Calculated properties

r²SCAN+U+rVV10 gives Ge$_2$VI$_6$ in C2/m, no. 12 a magnetisation of 0.11 T.
r²SCAN+rVV10 gives VPtTe$_4$ in C2/m, no. 12 a magnetisation of 0.12 T and a spin polarisation at Fermi level of 23 %.
r²SCAN+rVV10 gives NiCa in R$\bar{3}$m, no. 166 a magnetisation of 0.027 T and a spin polarisation at Fermi level of 30 %.
r²SCAN+U predicts that W$_{10}$O$_{29}$ in P2/m, no. 10 has a magnetisation of 0.005 T and a spin polarisation at Fermi level of 7 %.
r²SCAN predicts that TaCrAlO$_6$ in P4$_2$nm, no. 102 has a magnetisation of 0.26 T.
r²SCAN+U predicts that Ti$_2$YO$_5$ in Pmmn, no. 59 has a magnetisation of 0.11 T and a spin polarisation at Fermi level of 100 %.
r²SCAN predicts that GeV$_2$O$_6$ in P$\bar{1}$, no. 2 has a magnetisation of 0.25 T and a spin polarisation at Fermi level of 100 %.
r²SCAN+rVV10 gives NpIn$_2$F$_4$ in P$\bar{1}$, no. 2 a magnetisation of 0.001 T and a spin polarisation at Fermi level of -4 %.
r²SCAN+rVV10 predicts that RhBa$_6$N$_2$ in C2/m, no. 12 has a magnetisation of 0.017 T and a spin polarisation at Fermi level of 18 %.
r²SCAN predicts that V$_{15}$TiO$_{24}$ in P1, no. 1 has a magnetisation of 0.073 T and a spin polarisation at Fermi level of 3 %.
r²SCAN gives WVO$_4$ in Cmmm, no. 65 a magnetisation of 0.40 T and a spin polarisation at Fermi level of 70 %.
r²SCAN+rVV10 predicts that Mn$_2$EuO$_8$ in P$\bar{3}$m1, no. 164 has a magnetisation of 0.53 T and a spin polarisation at Fermi level of 100 %.